Computed values

a-InGaZnO₄ at a low density of 5.53 g/cm³, Ga atom (neighbours O at 1.78, 1.89 and 1.90 Å; H at 1.58 Å; nearest metal Zn at 3.07 Å; 1.58 Å from the defect) at an O vacancy holding one H (charge -1; as H on metal; the missing O was bonded to 1 In, 2 Ga and 1 Zn; nearest metals Ga at 1.8 Å, In at 2.5 Å, Ga at 2.5 Å, Zn at 2.7 Å and Zn at 2.9 Å)
functional: r2SCAN
remark: such values missed their lab check; a learned potential made the glass; it may ionize in a larger cell; metals trap two of the electrons, and in HSE06 such forms are almost never as stable as charge +1; includes a lasting rearrangement of the glass
C_Q (e²qQ/h) of ⁷¹Ga: -25.4 MHz
electric-field-gradient (EFG) asymmetry η: 0.34